First-principles data

Q: What does transition-state theory on r²SCAN+rVV10 give for MoO2Cl2 adsorbed on a full inhibitor layer of acetylacetone (enol) (bound by Hacac + OH* → C5H7O2* + H2O; 3.3 per nm²) on amorphous HfO2 with 6.7 OH per nm² (1.19 nm² cell, gas at 10 Pa) (remark: not checked against measurements; one patch of a glass that a learned potential made; with estimated vibrations)?
A: The log10 θ_mol,eq (fractional, non-reactive) at 400 °C is -8.4.

Task: estimate the detailed balance with unit sticking on optB88-vdW//rev-vdW-DF2 result for CH₄(ads) on CoSi₂(111) with Si termination (remark: the same calculation in rev-vdW-DF2 missed its lab check on binding energies).
Answer: log₁₀ of the desorption rate coefficient in s⁻¹ at 200 °C 10.7, log₁₀ of the desorption rate coefficient in s⁻¹ at 300 °C 10.8 and log₁₀ of the desorption rate coefficient in s⁻¹ at 400 °C 10.8

Task: estimate the DFT-PBEsol result for F_i at the 1/2⟨110⟩ 60° dislocation in cubic copper (Cu) (space group Fm-3m) (b = 1/2⟨110⟩, ξ ∥ ⟨110⟩, (111) glide plane, defect repeated periodically every 7.6 Å along the line) (remark: the same calculation in r2SCAN missed its lab check).
Answer: defect–dislocation interaction energy, with attraction counted as positive 1.13 eV

Task: estimate the DD-PBE0 on HSE06 geometries result for N on O's site in Si2N2O (space group Cmc21) (charge 0, spin 1/2, about Cs symmetry, nucleus: Si with 1 O at 1.62 Å and 3 N at 1.72 to 1.73 Å, 3.14 Å from the atom with the most spin, mean of 2 alike) (remark: the isotropic part lacks core polarization).
Answer: isotropic hyperfine constant a(²⁹Si) 1.10 MHz and axial component b of the ²⁹Si hyperfine tensor (A∥ = a + 2b) -0.43 MHz

Task: estimate the HSE06 on r²SCAN geometries result for a Ga atom (neighbours O at 1.84, 1.92, 1.97 and 2.02 Å; H at 1.71 Å; nearest metal Ga at 2.87 Å; 1.7 Å from the defect) at an O vacancy holding one H (charge +1; as H on metal; the missing O was bonded to 3 Ga; nearest metals Ga at 1.7 Å, Ga at 1.9 Å, Ga at 2.5 Å, Ga at 3.1 Å and Ga at 3.5 Å) in amorphous Ga₂O₃ (a-Ga₂O₃) (remark: such values missed their lab check; a learned potential made the glass; the sign means little, as η is near 1).
Answer: quadrupole interaction constant C_Q of the ⁷¹Ga nucleus 14.6 MHz and EFG asymmetry parameter η 0.97

Q: What does r²SCAN+rVV10 give for NMe3 adsorbed on hydroxylated α-Al2O3(0001), with 15.3 bridging OH per nm² (coverage 0.73 per nm², intact)?
A: The adsorption-induced deformation energy of the surface is 0.04 eV, the E_def(adsorbate) is 0.01 eV, the E_int between the deformed adsorbate and surface is -0.70 eV and the nonlocal correlation contribution to the adsorption energy (dispersion) is -0.28 eV.

Task: estimate the HSE06//r²SCAN+rVV10 result for the removal of one surface atom as SiF2(g) on Si(110), with one H on each top Si atom, after replacing 9.6 H per nm² by F (1.25 nm² cell) (remark: not checked against measurements; an upper bound).
Answer: ΔE_rem (minimum over sites found, any ligands supplied by the surface) 3.23 eV

Q: What does HSE06 on r²SCAN geometries give for a Ga atom (neighbours O at 1.79, 1.81, 1.86 and 1.92 Å; nearest metal Zn at 2.86 Å; 4.04 Å from the defect) at an O vacancy (charge +1; the missing O was bonded to 1 Ga and 3 Zn; nearest metals Ga at 1.8 Å, Zn at 1.9 Å, Zn at 2.1 Å, Zn at 2.6 Å and Zn at 3.3 Å) in amorphous multicomponent oxide with In, Ga and Zn cations in a mole ratio of 1:3:6 (remark: not checked against measurements; a learned potential made the glass; this method's Ga and In couplings were 30 to 70% too small in two measured radicals; the isotropic part lacks core polarization; this form is never the stable one in HSE06)?
A: The ⁶⁹Ga isotropic hyperfine coupling constant is 26.2 MHz, the gallium-69 principal hyperfine value of least magnitude is 24.5 MHz, the intermediate-magnitude principal component of the gallium-69 hyperfine interaction is 24.7 MHz and the ⁶⁹Ga HFC tensor principal value of greatest magnitude is 29.2 MHz.